Computed values

With PBEsol on HSE06 geometries, we obtain for a complex of antisite Si on the N sublattice and a substitutional C impurity at the N site in beta-Si$_{3}$N$_{4}$ (q = -1, S = 1/2, 3-fold and 3-fold coordinated N sites with mean Si–N distances of 1.73 and 1.73 Å, approximate C1 symmetry) (remark: this charge is never the stable one) a net spin on all the C atoms of 0.07 electrons, a net spin on all the N atoms of 0.29 electrons and a net spin on all the Si atoms of 0.64 electrons.